Q: What does LDA give for a (110) slab of tetragonal silicon(IV) oxide (SiO₂) (space group I4̄) (18.8 Å thick film)?
A: The calculated band-gap energy is 3.66 eV.
Experiment gives bulk SiO2 (phase not stated) a band gap of 9.0 eV (300 K).